First-principles data

Calculations on a 2D sheet of ordered W0.5Mo0.5O3 (-2% in-plane biaxial strain) with GLLB-SC yield a harmonic mean of the directional hole effective masses of 1.285 m_e.
With GLLB-SC, we obtain for rhombohedral BaTiO3 in R3m (+3% biaxial strain in the (0001) plane, other dimensions held) (remark: doubtful: the result may have an error that comes from the set-up or the analysis) a harmonic mean of the directional hole effective masses of 1.905 m_e.
With DFT-PBE, we obtain for monoclinic CdMnS2 in Cm, No. 8 (+2.4% strain applied along the [100] axis) (remark: doubtful) a harmonic mean of the directional hole effective masses of 0.851 m_e.
With GLLB-SC, we obtain for monoclinic ordered GaP0.875Sb0.125 in Cm, No. 8 (+4.5% strain applied along the [010] axis) a harmonic mean of the directional hole effective masses of 0.276 m_e.
Calculations on trigonal HfGe2SiO8 in P3, No. 143 (+2.4% (0001) biaxial strain) with DFT-PBEsol yield a harmonic mean of the directional hole effective masses of 2.815 m_e, an E_strain of 3.014 meV atom⁻¹ and a mean biaxial stress (tension positive) of 1.064 GPa.
With DFT-PBE, we obtain for tetragonal CaSrSn2O6 in P4/mmm, No. 123 (remark: doubtful) a harmonic mean of the directional hole effective masses of 1.026 m_e.
With DFT (LDA), we obtain for rhombohedral PbBi2SnO6 in R3, No. 146 ((10-10) in-plane biaxial strain of +2%, no out-of-plane cell relaxation) a harmonic mean of the directional hole effective masses of 1.349 m_e and a mean biaxial stress (tension positive) of 3.254 GPa.
With DFT-PBEsol, we obtain for SiSnO4 in Cmmm a harmonic mean of the directional hole effective masses of 1.337 m_e.
Calculations on rhombohedral Tl2CdSe2O6 in R-3m, No. 166 with DFT-r2SCAN yield a harmonic mean of the directional hole effective masses of 1.317 m_e.
With DFT-PBE, we obtain for monoclinic TlGa2AlP4 in Pm, No. 6 a harmonic mean of the directional hole effective masses of 0.175 m_e.
With DFT-PBEsol, we obtain for CaGa2S4 in Cccm (-0.75% uniaxial strain along [100]) (remark: doubtful) a harmonic mean of the directional hole effective masses of 0.713 m_e.
With rev-vdW-DF2, we obtain for hexagonal MoSeTe in P-6m2, No. 187 (+0.75% (0001) biaxial strain) (remark: doubtful: the gap is so narrow that the bands may be inverted) a harmonic mean of the directional hole effective masses of 0.928 m_e.
Measurements on InP (F-43m) find a hole mass of 0.6 m_e (300 K). Calculations on InP with PBE+D4 yield a harmonic mean of the directional hole effective masses of 0.122 m_e.
With DFT-PBEsol, we obtain for orthorhombic Ag2GaAlS4 in Aem2, No. 39 (remark: doubtful: the gap is so narrow that the bands may be inverted) a harmonic mean of the directional hole effective masses of 0.922 m_e.
Calculations on tetragonal HfO2 (-0.5% (001) biaxial strain) with SCAN (remark: doubtful) yield a harmonic mean of the directional hole effective masses of 1.242 m_e.
With AM05, we obtain for trigonal Mg6S5Se in P3m1, No. 156 a harmonic mean of the directional hole effective masses of 0.730 m_e.